Simulation summary

| Crystal | Case | Method | Remark | C_Q (e²qQ/h) of ¹⁷O [MHz] |
|---|---|---|---|---|
| amorphous InGaZnO$_{4}$ cooled from the melt at 3 K/ps | O atom (bonded to 1 In, 1 Ga and 1 Zn; to 2 In, 1 Ga and 1 Zn without the defect; 2.92 Å from the defect) at an O vacancy (charge +2; the missing O was bonded to 1 In, 1 Ga and 1 Zn; nearest metals Zn at 2.3 Å, Zn at 2.8 Å, Ga at 3.0 Å, Ga at 3.0 Å and In at 3.2 Å) | HSE06 on r2SCAN geometries | such values missed their lab check; a learned potential made the glass | 5.82 |